Relaxed structures from a DFT study of atomic H adsorbed on Al/Ni-terminated NiAl(110) precovered with 14.9 H per nm²

They can include metastable forms and reference structures, such as a clean host or a free molecule. Learned potentials proposed many of the starting structures, and made any amorphous part.

A slab (Al32H15Ni32), relaxed in rev-vdW-DF2 with the first 32 atoms held:
79
Lattice="9.9787 0 0 -3.3262 9.408 0 0 0 20" pbc="T T F"
Ni 0 0 6
Al 2.495 0 6
Ni 4.989 0 6
Al 7.484 0 6
Al -0.832 2.352 6
Ni 1.663 2.352 6
Al 4.158 2.352 6
Ni 6.652 2.352 6
Ni -1.663 4.704 6
Al 0.832 4.704 6
Ni 3.326 4.704 6
Al 5.821 4.704 6
Al -2.495 7.056 6
Ni 0 7.056 6
Al 2.495 7.056 6
Ni 4.989 7.056 6
Al 0.832 1.176 8.037
Ni 3.326 1.176 8.037
Al 5.821 1.176 8.037
Ni 8.316 1.176 8.037
Ni 0 3.528 8.037
Al 2.495 3.528 8.037
Ni 4.989 3.528 8.037
Al 7.484 3.528 8.037
Al -0.832 5.88 8.037
Ni 1.663 5.88 8.037
Al 4.158 5.88 8.037
Ni 6.653 5.88 8.037
Ni -1.663 8.232 8.037
Al 0.832 8.232 8.037
Ni 3.326 8.232 8.037
Al 5.821 8.232 8.037
Ni 4.96 0.013 10.024
Al -0.846 9.405 9.983
Al 4.134 9.381 10.045
Ni 6.632 9.387 10.041
Ni 1.658 2.394 10.061
Al 4.144 2.374 10.051
Ni 6.666 2.372 10.075
Al 9.133 2.357 10.061
Al 0.837 4.709 10.109
Al 5.828 4.69 10.103
Al -2.457 7.039 10.053
Ni 0.028 7.024 10.085
Ni 5.029 7.004 10.062
Al 2.541 7.075 10.09
Ni -1.662 4.7 10.17
Ni 3.332 4.727 10.159
Ni 3.217 1.13 11.959
Ni 8.273 1.109 12.022
Ni -1.585 8.312 12.029
Al 0.782 1.156 12.063
Al 5.766 1.171 12.052
Al 5.878 8.247 12.068
Al 0.887 8.269 12.074
Al 2.274 3.582 12.178
Al 7.264 3.588 12.189
Al -0.61 5.8 12.187
Al 4.386 5.793 12.179
Ni -0.267 3.304 12.299
Ni 4.718 3.293 12.302
Ni 1.914 6.08 12.261
Ni 6.913 6.104 12.275
Ni 3.368 8.365 12.289
H -1.837 6.99 13.048
H -0.566 9.268 12.996
H 3.502 2.386 13.052
H 8.476 2.406 13.072
H 3.198 6.893 13.088
H 4.621 9.2 13.084
H 0.802 6.663 13.236
H 5.797 6.672 13.242
H 0.866 2.729 13.253
H 5.847 2.702 13.257
H -0.458 4.482 13.35
H 4.529 4.478 13.347
H 2.102 4.916 13.324
H 7.1 4.927 13.33
H 2.293 9.086 13.251

A slab (Al32H15Ni32), relaxed in rev-vdW-DF2 with the first 32 atoms held:
79
Lattice="9.9787 0 0 -3.3262 9.408 0 0 0 20" pbc="T T F"
Ni 0 0 6
Al 2.495 0 6
Ni 4.989 0 6
Al 7.484 0 6
Al -0.832 2.352 6
Ni 1.663 2.352 6
Al 4.158 2.352 6
Ni 6.652 2.352 6
Ni -1.663 4.704 6
Al 0.832 4.704 6
Ni 3.326 4.704 6
Al 5.821 4.704 6
Al -2.495 7.056 6
Ni 0 7.056 6
Al 2.495 7.056 6
Ni 4.989 7.056 6
Al 0.832 1.176 8.037
Ni 3.326 1.176 8.037
Al 5.821 1.176 8.037
Ni 8.316 1.176 8.037
Ni 0 3.528 8.037
Al 2.495 3.528 8.037
Ni 4.989 3.528 8.037
Al 7.484 3.528 8.037
Al -0.832 5.88 8.037
Ni 1.663 5.88 8.037
Al 4.158 5.88 8.037
Ni 6.653 5.88 8.037
Ni -1.663 8.232 8.037
Al 0.832 8.232 8.037
Ni 3.326 8.232 8.037
Al 5.821 8.232 8.037
Al 9.145 2.32 10.045
Ni -1.636 4.661 10.026
Al 7.466 7.014 10.033
Al -0.833 9.371 9.989
Ni 6.638 9.37 10.012
Al 7.473 0.058 10.089
Ni 1.72 2.338 10.106
Al 4.167 2.375 10.094
Ni 6.618 2.393 10.069
Al 0.864 4.684 10.063
Al 5.827 4.758 10.092
Ni 0.012 7.052 10.074
Al 2.483 7.072 10.112
Ni 4.94 7.077 10.055
Ni 5.008 0.018 10.151
Ni 3.358 4.736 10.166
Ni 0.042 3.423 12.024
Ni -1.648 8.17 11.963
Ni 3.223 0.895 12.05
Al 0.839 1.111 12.057
Al 7.493 3.607 12.069
Al -0.816 5.831 12.061
Al 5.798 8.306 12.056
Al 5.632 1.404 12.19
Al 2.619 3.36 12.176
Al 3.992 6.095 12.188
Al 0.923 8.073 12.17
Ni 8.411 1.28 12.279
Ni 5.09 3.874 12.285
Ni 1.537 5.575 12.303
Ni 6.758 6.005 12.291
Ni 3.385 8.579 12.264
H 7.154 7.454 13.038
H -1.141 9.407 12.999
H 7.066 0.655 13.089
H 8.815 2.741 13.063
H 1.119 4.132 13.1
H 5.425 5.353 13.105
H 9.428 0.476 13.233
H 6.007 3.016 13.246
H 7.802 5.22 13.24
H 4.308 7.723 13.227
H 4.224 1.123 13.267
H 3.908 3.617 13.338
H 0.607 6.44 13.26
H 2.214 8.382 13.333
H 2.702 5.804 13.356

A slab (Al32H15Ni32), relaxed in rev-vdW-DF2 with the first 32 atoms held:
79
Lattice="9.9787 0 0 -3.3262 9.408 0 0 0 20" pbc="T T F"
Ni 0 0 6
Al 2.495 0 6
Ni 4.989 0 6
Al 7.484 0 6
Al -0.832 2.352 6
Ni 1.663 2.352 6
Al 4.158 2.352 6
Ni 6.652 2.352 6
Ni -1.663 4.704 6
Al 0.832 4.704 6
Ni 3.326 4.704 6
Al 5.821 4.704 6
Al -2.495 7.056 6
Ni 0 7.056 6
Al 2.495 7.056 6
Ni 4.989 7.056 6
Al 0.832 1.176 8.037
Ni 3.326 1.176 8.037
Al 5.821 1.176 8.037
Ni 8.316 1.176 8.037
Ni 0 3.528 8.037
Al 2.495 3.528 8.037
Ni 4.989 3.528 8.037
Al 7.484 3.528 8.037
Al -0.832 5.88 8.037
Ni 1.663 5.88 8.037
Al 4.158 5.88 8.037
Ni 6.653 5.88 8.037
Ni -1.663 8.232 8.037
Al 0.832 8.232 8.037
Ni 3.326 8.232 8.037
Al 5.821 8.232 8.037
Al 4.14 2.31 10.034
Ni 3.312 4.666 10.012
Al 5.82 4.667 9.989
Al 2.493 7.024 10.045
Ni 1.691 9.365 10.026
Al 2.502 0.053 10.092
Ni 6.665 2.349 10.073
Ni 1.613 2.372 10.055
Al 9.136 2.367 10.111
Al 0.821 4.762 10.089
Ni 5.047 7.042 10.106
Al -2.485 7.078 10.094
Ni -0.034 7.096 10.069
Al 4.19 9.388 10.064
Ni 0.032 0.031 10.165
Ni -1.644 4.721 10.151
Ni 5.006 3.465 11.965
Ni 3.37 8.126 12.025
Al 5.838 1.126 12.061
Al 2.474 3.6 12.056
Ni 6.552 5.598 12.052
Al 4.167 5.815 12.057
Al 0.843 8.31 12.069
Al 0.668 1.39 12.188
Al 7.576 3.369 12.17
Al -1.018 6.107 12.19
Al 5.947 8.062 12.176
Ni 8.192 0.87 12.304
Ni 3.434 1.3 12.292
Ni 0.06 3.873 12.266
Ni 1.76 5.982 12.28
Ni -1.561 8.576 12.287
H 3.832 2.749 13.037
H 5.514 4.7 12.999
H 2.101 0.647 13.105
H 0.414 5.357 13.09
H 2.165 7.444 13.063
H 4.445 8.835 13.101
H 4.477 0.514 13.241
H 0.983 3.017 13.228
H 2.777 5.178 13.234
H -0.646 7.716 13.247
H 7.261 1.735 13.26
H -1.113 3.677 13.333
H 7.553 5.827 13.267
H -2.744 8.321 13.339
H 9.357 1.098 13.357

A slab (Al32H15Ni32), relaxed in rev-vdW-DF2 with the first 32 atoms held:
79
Lattice="9.9787 0 0 -3.3262 9.408 0 0 0 20" pbc="T T F"
Ni 0 0 6
Al 2.495 0 6
Ni 4.989 0 6
Al 7.484 0 6
Al -0.832 2.352 6
Ni 1.663 2.352 6
Al 4.158 2.352 6
Ni 6.652 2.352 6
Ni -1.663 4.704 6
Al 0.832 4.704 6
Ni 3.326 4.704 6
Al 5.821 4.704 6
Al -2.495 7.056 6
Ni 0 7.056 6
Al 2.495 7.056 6
Ni 4.989 7.056 6
Al 0.832 1.176 8.037
Ni 3.326 1.176 8.037
Al 5.821 1.176 8.037
Ni 8.316 1.176 8.037
Ni 0 3.528 8.037
Al 2.495 3.528 8.037
Ni 4.989 3.528 8.037
Al 7.484 3.528 8.037
Al -0.832 5.88 8.037
Ni 1.663 5.88 8.037
Al 4.158 5.88 8.037
Ni 6.653 5.88 8.037
Ni -1.663 8.232 8.037
Al 0.832 8.232 8.037
Ni 3.326 8.232 8.037
Al 5.821 8.232 8.037
Al 4.142 2.332 10.04
Al 5.831 4.646 9.985
Ni 3.323 4.683 10.024
Al 4.152 9.333 10.037
Ni 1.633 9.393 10.008
Al 2.478 0.051 10.095
Ni 6.687 2.307 10.107
Al -0.828 2.372 10.095
Ni 1.638 2.375 10.071
Ni -1.619 4.723 10.129
Al 0.837 4.761 10.093
Ni 5.048 7.016 10.093
Al -2.483 7.078 10.093
Ni -0.006 7.093 10.063
Al 2.51 7.053 10.083
Ni 0.013 0.03 10.16
Ni 8.203 0.955 12.045
Ni 5.039 3.466 12.024
Ni 6.59 5.596 11.995
Al 5.82 1.131 12.06
Al 2.474 3.614 12.064
Al 4.184 5.829 12.071
Al 0.811 8.319 12.059
Al 0.623 1.415 12.208
Al 7.595 3.385 12.164
Al -1.013 6.123 12.182
Al 5.936 8.088 12.163
Ni 3.423 1.302 12.268
Ni 0.064 3.895 12.295
Ni 1.742 6 12.264
Ni 3.433 8.13 12.264
Ni -1.605 8.614 12.314
H 3.815 2.747 13.046
H 5.534 4.76 12.995
H 7.094 0.187 13.053
H 2.071 0.688 13.11
H 0.409 5.377 13.103
H 2.065 7.449 13.1
H 4.438 0.502 13.222
H 0.99 3.03 13.245
H 2.763 5.186 13.212
H 7.54 5.86 13.239
H -0.663 7.739 13.244
H 9.187 1.136 13.282
H 4.488 7.451 13.27
H -1.118 3.677 13.356
H -2.797 8.366 13.366

A slab (Al32H15Ni32), relaxed in rev-vdW-DF2 with the first 32 atoms held:
79
Lattice="9.9787 0 0 -3.3262 9.408 0 0 0 20" pbc="T T F"
Ni 0 0 6
Al 2.495 0 6
Ni 4.989 0 6
Al 7.484 0 6
Al -0.832 2.352 6
Ni 1.663 2.352 6
Al 4.158 2.352 6
Ni 6.652 2.352 6
Ni -1.663 4.704 6
Al 0.832 4.704 6
Ni 3.326 4.704 6
Al 5.821 4.704 6
Al -2.495 7.056 6
Ni 0 7.056 6
Al 2.495 7.056 6
Ni 4.989 7.056 6
Al 0.832 1.176 8.037
Ni 3.326 1.176 8.037
Al 5.821 1.176 8.037
Ni 8.316 1.176 8.037
Ni 0 3.528 8.037
Al 2.495 3.528 8.037
Ni 4.989 3.528 8.037
Al 7.484 3.528 8.037
Al -0.832 5.88 8.037
Ni 1.663 5.88 8.037
Al 4.158 5.88 8.037
Ni 6.653 5.88 8.037
Ni -1.663 8.232 8.037
Al 0.832 8.232 8.037
Ni 3.326 8.232 8.037
Al 5.821 8.232 8.037
Ni 9.957 0.003 10.03
Al 0.826 4.63 10.029
Ni 8.283 4.71 10.014
Al -0.837 9.327 10.023
Al 7.479 0.058 10.068
Ni 1.739 2.309 10.067
Al -0.807 2.378 10.051
Al 4.196 2.361 10.111
Ni 6.675 2.385 10.107
Ni 3.343 4.704 10.117
Al 5.809 4.758 10.102
Ni 0.026 6.99 10.072
Al 2.489 7.051 10.075
Ni 4.967 7.102 10.111
Al 7.472 7.066 10.092
Ni 1.679 9.403 10.101
Ni 3.279 0.954 11.975
Al 0.846 1.167 12.037
Ni 1.594 5.665 12.002
Ni 8.367 1.305 12.101
Al 2.596 3.396 12.15
Al 7.452 3.621 12.086
Al -0.843 5.859 12.058
Al 0.891 8.097 12.134
Ni 3.317 8.427 12.109
Al 5.753 8.36 12.109
Al 5.721 1.314 12.201
Al 3.985 6.048 12.174
Ni 0.082 3.458 12.265
Ni 5.043 3.844 12.305
Ni 6.695 6.006 12.271
Ni -1.619 8.191 12.286
H 2.111 0.258 13.023
H 8.714 2.703 13.047
H 0.454 4.941 13.023
H 5.391 5.343 13.123
H 7.009 7.475 13.118
H 9.038 0.444 13.247
H 4.259 1.105 13.221
H 7.727 5.218 13.218
H 4.234 7.761 13.197
H 1.116 2.739 13.262
H 5.995 2.987 13.251
H 2.563 5.802 13.258
H -0.543 7.496 13.264
H 2.244 8.507 13.271
H 3.856 3.622 13.363

A slab (Al32H14Ni32), relaxed in rev-vdW-DF2 with the first 32 atoms held:
78
Lattice="9.9787 0 0 -3.3262 9.408 0 0 0 20" pbc="T T F"
Ni 0 0 6
Al 2.495 0 6
Ni 4.989 0 6
Al 7.484 0 6
Al -0.832 2.352 6
Ni 1.663 2.352 6
Al 4.158 2.352 6
Ni 6.652 2.352 6
Ni -1.663 4.704 6
Al 0.832 4.704 6
Ni 3.326 4.704 6
Al 5.821 4.704 6
Al -2.495 7.056 6
Ni 0 7.056 6
Al 2.495 7.056 6
Ni 4.989 7.056 6
Al 0.832 1.176 8.037
Ni 3.326 1.176 8.037
Al 5.821 1.176 8.037
Ni 8.316 1.176 8.037
Ni 0 3.528 8.037
Al 2.495 3.528 8.037
Ni 4.989 3.528 8.037
Al 7.484 3.528 8.037
Al -0.832 5.88 8.037
Ni 1.663 5.88 8.037
Al 4.158 5.88 8.037
Ni 6.653 5.88 8.037
Ni -1.663 8.232 8.037
Al 0.832 8.232 8.037
Ni 3.326 8.232 8.037
Al 5.821 8.232 8.037
Ni 4.973 0.011 10.013
Ni 1.641 2.405 10.046
Al 4.147 2.383 10.038
Al -2.463 7.03 10.039
Al -0.843 9.405 10.003
Al 4.136 9.379 10.044
Ni 6.626 9.393 10.029
Al 9.138 2.349 10.067
Ni 6.67 2.368 10.076
Al 0.838 4.711 10.111
Ni 3.33 4.734 10.149
Al 5.831 4.688 10.108
Ni 0.034 7.015 10.072
Ni 5.021 7 10.056
Al 2.533 7.087 10.1
Ni -1.656 4.694 10.167
Ni 3.258 1.168 11.91
Ni 8.29 1.099 12.018
Ni -1.611 8.256 11.97
Al 0.846 1.11 12.112
Al 5.764 1.165 12.057
Al 5.884 8.238 12.063
Al 0.823 8.311 12.125
Al 2.281 3.577 12.173
Al 7.281 3.571 12.185
Al -0.605 5.803 12.19
Al 4.378 5.796 12.174
Ni 1.905 6.088 12.247
Ni -0.242 3.284 12.286
Ni 4.727 3.299 12.293
Ni 6.912 6.081 12.261
Ni 3.368 8.362 12.276
H 3.512 2.384 13.038
H -1.838 6.981 13.033
H 8.504 2.389 13.065
H 3.184 6.899 13.078
H 4.623 9.19 13.073
H 5.863 2.712 13.249
H 5.794 6.649 13.229
H 0.804 6.66 13.235
H 2.298 9.077 13.247
H 0.882 2.729 13.254
H -0.451 4.469 13.331
H 4.531 4.481 13.338
H 2.109 4.921 13.306
H 7.108 4.91 13.32
